Simulation summary

Pt (#225), large 1-ML-high island on the (100)-oriented surface, non-reconstructed, 0 K Wulff shape, step directions considered: [010] and [011] by LDA on rescaled PBEsol geometries (remark: the same calculation in r2SCAN+rVV10 missed its lab check; not converged with the slab's thickness or the k-mesh; sensitive to numerical error, as the lowest step costs so little) => maximum-to-minimum width ratio of the island 1.41, L_step/L_total for island edges along [010] 0.0 %, L_step/L_total for island edges along [011] 100 %